Computed values

At the RPBE level, the aluminum adatom on a (210)-oriented, Al-terminated surface of CsCl-structure NiAl (ideal bulk truncation, energetically most favorable termination) (remark: the same calculation in r2SCAN missed its lab check on pure metals' adatoms) shows a migration barrier parallel to [001] of 0.52 eV and an E_f + Em, diffusion ∥ [001], stoichiometric, 300 °C of 1.29 eV.

According to DFT-PBEsol, the Lu surface vacancy on CrB-structured LuSi(001) with mixed Lu–Si termination (ideal bulk termination) (remark: the same calculation in r2SCAN missed its lab check on pure metals' adatoms; this ideal face wouldn't be stable in equilibrium) has a migration barrier parallel to [100] of 1.66 eV and an E_f + Em, diffusion ∥ [100], stoichiometric, 300 °C of 2.72 eV.

According to DFT-PBEsol, Al_Os–V_Os defect complex in cubic AlOs in Pm3̄m, cubic (remark: the same calculation in r2SCAN missed its lab check on diffusion in compounds) has a migration energy ΔEm of 2.84 eV, an activation enthalpy of diffusion, ΔHf + ΔHm, at stoichiometry and 300 °C of 5.31 eV and a migration energy referenced to the lowest-energy metastable state on the migration path of 2.72 eV.

At the DFT-HSE06 level, Cu migration by the interstitial mechanism in zinc-blende ZnS in F-43m (path: the lowest for long-range travel, charge +1) (remark: a loosely converged saddle; not checked against measurements) shows a migration energy ΔEm of 0.49 eV, an activation volume for migration (positive when the barrier increases with pressure) of -2.5 Å3, a biaxial strain sensitivity of the activation energy for migration, (001) plane, tension positive, signed minimum over orientations of 9 meV/%, a biaxial strain sensitivity of the activation energy for migration, (001) plane, tension positive, signed maximum over orientations of 10 meV/%, a lowest (signed) strain coefficient of the migration energy among orientations, under uniaxial tension along [110] of 4 meV/% and a maximum strain derivative of the migration barrier over orientations, uniaxial stress along [110] (tensile strain positive) of 6 meV/%.

According to DFT-r2SCAN, Ag diffusing by the vacancy mechanism in hexagonal Re in P6₃/mmc, hexagonal (Re-site substitutional–vacancy pair, vacancy also on the Re site) (remark: not checked against measurements) has a migration energy in the (001) plane of 1.81 eV, an upper bound on the barrier to 3D long-range migration, Em of 2.05 eV, a highest transition-state energy among the impurity hops, referenced to the ground-state impurity–vacancy complex of 1.48 eV and a vacancy–solute binding energy, positive for attraction of 0.23 eV.

At the DFT-r2SCAN level, Al migration by the interstitial mechanism in rutile GeO2 in P42/mnm (path: the lowest for long-range travel along one line, charge +3) (remark: not checked against measurements) shows a migration energy ΔEm of 0.54 eV, an activation volume for migration (positive when the barrier increases with pressure) of 1.9 Å3, a dE_m/dε for in-plane biaxial strain, (001) plane (ε > 0 in tension) of -38 meV/% and a strain sensitivity of the diffusion (migration) barrier, ∂Em/∂ε, uniaxial stress along [100], tension positive of -10 meV/%.

According to RPBE, a Hf self-interstitial in orthorhombic AlHf in Cmcm, orthorhombic (remark: the same calculation in r2SCAN missed its lab check on diffusion in compounds; its lowest form is Hf on Al's site plus Al interstitial) has a migration barrier along the a axis of 1.47 eV, an activation energy for diffusion along a (formation + migration), stoichiometric crystal at 300 °C of 5.18 eV, an activated-state energy for defect transport in the a direction, measured from the unreconstructed structure of 1.10 eV, an Em along c of 1.39 eV, a defect formation energy plus migration barrier along the c axis, stoichiometric crystal at 300 °C of 5.10 eV and a c-direction migration barrier Em (reference: lowest metastable intermediate on the path) of 1.01 eV.

At the DFT-r2SCAN level, Liᵢ migration in zinc-blende BN (path: the lowest for long-range travel, charge +1) (remark: not checked against measurements) shows a migration energy ΔEm of 1.78 eV, an activation volume for migration (positive when the barrier increases with pressure) of 1.1 Å3, a dE_m/dε for in-plane biaxial strain, (001) plane (ε > 0 in tension) of -41 meV/%, a lowest (signed) strain coefficient of the migration energy among orientations, under uniaxial tension along [110] of -76 meV/% and a maximum strain derivative of the migration barrier over orientations, uniaxial stress along [110] (tensile strain positive) of 35 meV/%.